DFT results

crystal	case	method	remark	BE(C 1s) relative to E_vac of the surface prior to adsorption (single-line experimental calibration) [eV]
bare α-Al2O3(0001)	C atom (bonded to 3 H and N) of intact adsorbed MeNH2, coverage 0.73 per nm²	r²SCAN ΔSCF on r²SCAN+rVV10 geometries	-	292.05
Si₀.₅Ge₀.₅(100)-(2×1) slab whose dimer atoms each carry one Cl	C atom (in C2H5Zn; bonded to 2 H, C and Zn) of reacted ZnEt2 (split into C2H5ClZn (with Cl from the slab, on Cl) and C2H5 (on Ge)), coverage 0.82 per nm²	PBEsol ΔSCF on r²SCAN+rVV10 geometries	its lab check passed, but had no case like this; one random arrangement of the alloy; other products may be lower	289.39